{"compound": "Ir(acac)(CO)2(a) → Ir(CH3C(O)CC(CH3)O)(CO)2(a) + H(a) over Ir(111) with 15.5 nm⁻² of preadsorbed Zn", "system": "1.61 nm² cell, acac: acetylacetonate", "method": "rev-vdW-DF2", "remark": "this method missed its lab check on clean surfaces' barriers", "activation energy from the adsorbed reactant [eV]": 2.87, "Ea,app (from the gas-phase reactant) [eV]": 1.99}
{"compound": "elementary step Pt(PF3)* → PF3* + Pt* on an Si-terminated PtSi(011) slab (lattice setting b < a < c) carrying 10.1 preadsorbed Si per nm²", "system": "1.58 nm² of surface per periodic cell", "method": "r²SCAN+rVV10//rev-vdW-DF2", "remark": "the same calculation in rev-vdW-DF2 missed its lab check on clean surfaces' barriers; the saddle has no imaginary mode on a rigid slab", "activation energy from the adsorbed reactant [eV]": 1.80}
{"compound": "reaction Cu(cyclo[CH2CH2CHCHCH2CHCHCH])* → Cu* + cyclo[CH2CH2CHCHCH2CHCHCH]* on Al/Cu-terminated θ-CuAl2(101)", "method": "r²SCAN+rVV10//rev-vdW-DF2", "remark": "the same calculation in rev-vdW-DF2 missed its lab check; the saddle has no imaginary mode on a rigid slab; the surface itself rearranges", "activation energy from the adsorbed reactant [eV]": 0.37}
{"compound": "CHCNH2* → CHCNH* + H* on Al/Cu-terminated η2-CuAl(001) (axes b < c < a)", "method": "r²SCAN+rVV10//rev-vdW-DF2", "remark": "the same calculation in rev-vdW-DF2 missed its lab check", "activation energy from the adsorbed reactant [eV]": 1.43, "Ea,app (from the gas-phase reactant) [eV]": -1.23}
{"compound": "dissociation of adsorbed RhO(acac) into adsorbed RhO and adsorbed acetylacetonate on the (100) surface of Rh", "system": "acac: acetylacetonate", "method": "RPBE//rev-vdW-DF2", "activation energy from the adsorbed reactant [eV]": 0.82}
{"compound": "*AlH2F → *AlH2 + *F on NiAl(100) (Al-terminated)", "method": "r²SCAN+rVV10//rev-vdW-DF2", "remark": "the same calculation in rev-vdW-DF2 missed its lab check", "activation energy from the adsorbed reactant [eV]": 0.47, "Ea,app (from the gas-phase reactant) [eV]": -2.47}
{"compound": "reaction SiCH3* → CH3* + Si* on Si-terminated NbSi2(10-12) precovered with 9.8 C per nm²", "system": "1.53 nm² of surface per periodic cell", "method": "r²SCAN+rVV10//rev-vdW-DF2", "remark": "the same calculation in rev-vdW-DF2 missed its lab check on clean surfaces' barriers; the surface itself rearranges; the layer rearranges into a lower form than its reference; the layer has a lower arrangement that the search missed; counts from the reactant's rearranged layer; the top may be too high, as its layer is in a higher form than the reactant's; the search may have missed a lower arrangement of the layer; may include a further rebuilding of the surface; the layer is metastable", "activation energy from the adsorbed reactant [eV]": 1.83}
{"compound": "SiCl2SiCl3–Cl bond-breaking step Si2Cl6* → SiCl2SiCl3* + Cl* on Si-terminated t-MoSi2(112) with 1.8 C6H6 nm⁻² preadsorbed", "system": "1.65 nm² of surface per periodic cell", "method": "RPBE//rev-vdW-DF2", "remark": "the reactant is unbound in this method, so this means little", "activation energy from the adsorbed reactant [eV]": 0.79}